Simulation summary

When germanium-doped InSb (F-43m) with a dopant concentration of 9.0×10²⁰ atoms/cm³ (6.25% of the antimony replaced) (periodically repeated neutral impurity, at the pure host's r2SCAN+rVV10 lattice constants, SOC not included) is calculated with HSE06 on r2SCAN geometries (remark: not checked against measurements), the VBM position above E_F is 0.309 eV and the E_CBM − E_F is 0.540 eV.
When gaseous Au(CO) (name: carbonylgold) is calculated with binary-encounter-Bethe (BEB) theory on G0W0 levels//ωB97X-D3(BJ) (remark: not checked against measurements), the peak total electron-impact ionisation cross-section is 9.83 Å² and the electron kinetic energy at the ionisation cross-section peak (E_peak) is 80 eV.
When the reaction Ga-O + HCl → Ga-Cl + H-O of one molecule with one Ga-O bond in InGaZnO4 in non-crystalline form (for a representative 1.84 Å bond between the Ga under attack (bound to 4 O) and the leaving-group O (bound to 2 Ga and 1 Zn, at 115° and 122° to the bond)) is calculated with r2SCAN+rVV10 (remark: a learned potential made the glass; other bonds change too; the molecule falls apart with no barrier; the attacked bond doesn't fully break; includes a lasting rearrangement of the glass), the zero-point energy correction to the reaction energy (relative to the free gas and the empty glass) is 0.17 eV.
We ran r2SCAN on r2SCAN+rVV10 geometries on a surface Ta atom (bonded to 3 N, and to F of the adsorbate; 0.1 Å above the adsorbate-free surface's top heavy atom; one of 5 alike) beside reacted MoF6 (split into F4Mo (on Ta) and 2 × F (on Ta)) on bare θ-TaN(0001), ending in Ta (adsorbed at an areal density of 1.12/nm²) (remark: the surface is metastable, as it has a lower form; other products may be lower) and found that its ground-state Bader charge of Ta is 1.10 e, its final-state Bader charge of Ta, including the core-hole charge is 0.49 e and its CLS_max − CLS_min for Ta 4f7/2 over like atoms (initial state) is 0.20 eV.
We ran rev-vdW-DF2 on the reaction Ru(PhEt)(chd)* → Ru(chd)* + PhEt* on Ru(10-15) precovered with 1.2 PhEt per nm² (1.69 nm² cell, PhEt: ethylbenzene, chd: 1,3-cyclohexadiene) (remark: this method missed its lab check on clean surfaces' barriers; the saddle has no imaginary mode on a rigid slab; the clean surface's value is doubtful) and found that its coverage-induced shift of the transition-state energy from its clean-surface value, both relative to the gas phase is 0.63 eV.
We ran PBEsol on r2SCAN geometries on Pd-for-Ir substitution in amorphous Ir45Ta55 (site average) (remark: not checked against measurements; a learned potential made the glass; only 2 sites gave a value) and found that its E_sub (vs. bulk Pd and bulk Ir) is 0.40 eV.
When an O atom (bonded to H and C, and to Zr of the surface; donating an H bond to O) of intact adsorbed BuOH on hydroxylated m-ZrO2(-111) at a bridging OH coverage of 4.5 nm⁻² (adsorbed at an areal density of 0.75/nm²) is calculated with r2SCAN ΔSCF on r2SCAN+rVV10 geometries (remark: its lab check passed, but had no case like this; a bond of the surface opens), the binding energy E_b of the oxygen 1s level with respect to the vacuum level of the surface without adsorbates (calibrated to one measured line) is 537.13 eV, the O 1s BE shift from the substrate signal is 2.47 eV, the initial-state contribution to the O 1s core-level shift relative to the substrate peak is 1.31 eV and the O 1s XPS shift due to final-state effects, measured from the substrate's own peak is 1.16 eV.
When a defect pair of a lutetium substitutional on hafnium and a scandium substitutional on hafnium in baddeleyite-type HfO2 (ground-state structure at each charge state q) is calculated with HSE06 (remark: not checked against measurements), the hydrostatic strain-induced shift in formation energy for charge state q = 0 at ΔV/V = -1.5% is 152 meV, the hydrostatic strain-induced shift in formation energy for charge state q = 0 at ΔV/V = +1.5% is -140 meV, the change in defect formation energy at -2% biaxial strain in the (001) plane for charge state 0 is 240 meV, the change in defect formation energy at +2% biaxial strain in the (001) plane for charge state 0 is -297 meV, the strain-induced shift in formation energy for charge state q = 0, uniaxial stress along [100], ε = -1% is 76 meV and the strain-induced shift in formation energy for charge state q = 0, uniaxial stress along [100], ε = +1% is -77 meV.
When an N vacancy with added OH near the interface of Si3N4 on Si(001) (0.1 Å into the Si from interface 1) is calculated with HISS (remark: one site in one model; shallow levels aren't counted; the passivant doesn't stay bonded at the defect), the q(E_F = E_VBM), Si is 2 e and the most stable charge state for a Fermi level at the Si conduction-band edge is 0.00 e.
We ran LDA on nitrogen-doped t-Hf0.5Zr0.5O2 (P42/nmc), anion-site dopant fraction 3.12%, compensating oxygen-vacancy fraction 1.56% of O sites (in-plane lattice fixed to the polar phase's (111) plane at 0% biaxial strain, most stable orientation of this phase, one Hf16Zr16O61N2 special quasirandom structure) (remark: the same calculation in r2SCAN+rVV10 missed its lab check; linear only in small fields) and found that its tr(ε^S)/3 (static, relative) is 42.0, its clamped out-of-plane static dielectric constant, with the fourfold axis tilted about 55° from the normal is 42.9, its minimum principal static dielectric constant (clamped, constant strain) is 20.8, its intermediate principal value of the clamped static dielectric tensor is 50.1 and its largest principal static relative permittivity ε^S is 55.2.
We ran LAK on r2SCAN geometries on an O atom (bonded to 1 Ga and 3 Zn; 2.75 Å from the defect) at an O vacancy holding one H (charge +1; as H on metal; the missing O was bonded to 2 Ga and 1 Zn; nearest metals Ga at 1.7 Å, Zn at 2.0 Å, Ga at 2.9 Å, Zn at 3.1 Å and Ga at 3.4 Å) in amorphous Ga-Zn oxide (Ga:Zn = 1:5) (remark: such values missed their lab check; a learned potential made the glass; the sign means little, as η is near 1) and found that its electric quadrupole coupling constant C_Q of the O-17 nucleus is -2.02 MHz.
When an added C atom (bonded to 3 C at 1.50 to 1.55 Å; 2.3 Å into the 4H-SiC from the interface) at C on Si's site (charge +1; spin moment 1 μB; 2.3 Å into the 4H-SiC from the interface) in a stack of SiO2/4H-SiC(1-100) is calculated with HSE06 (remark: one small model of the interface), the ground-state intrinsic atomic orbital (IAO) charge on the carbon atom is 0.20 e.
When the gas-phase ligand exchange RuHF4 + BH3 → RuH2F3 + BH2F is calculated with ωB97X-D3(BJ) (ωB97X-V for some structures), the transition-state entropy at 298 K and 1 bar (relative to the separated reactants, quartet path, step 2 of 2) is -126.0 J/(mol K) and the zero-point contribution to the transition-state enthalpy (relative to the separated reactants, quartet path, step 2 of 2) is 4.3 kJ/mol.
We ran PBEsol on r2SCAN geometries on fluorine interstitial at the I_2 intrinsic stacking fault on the (0001) plane in Zr (space group P63/mmc, hexagonal) (remark: not checked against measurements) and found that its defect–fault interaction energy at the energetically preferred fault site, negative if attractive is -0.114 eV.
We ran PBEsol on r2SCAN geometries on sodium diffusing by the vacancy mechanism in Os (space group P63/mmc, hexagonal) (substitutional on the Os site, paired with V_Os) (remark: not checked against measurements) and found that its migration barrier within the (001) plane is 3.09 eV, its upper bound on the 3D migration barrier is 3.22 eV, its peak energy of the highest impurity–vacancy exchange step, measured from the most strongly bound impurity–vacancy pair is 0.70 eV and its solute–vacancy binding energy (positive = attractive) is 0.49 eV.
We ran r²SCAN on an O atom (bonded to 4 In; 2.65 Å from the defect) at an O vacancy holding two H (charge 0; as two H on metals; the missing O was bonded to 4 In; nearest metals In at 2.2 Å, In at 2.2 Å, In at 2.2 Å, In at 2.4 Å and In at 3.7 Å) in amorphous In-Ga oxide (In:Ga = 3:1) (remark: such values missed their lab check; a learned potential made the glass) and found that its electric quadrupole coupling constant C_Q of the O-17 nucleus is 3.07 MHz and its η (EFG) is 0.41.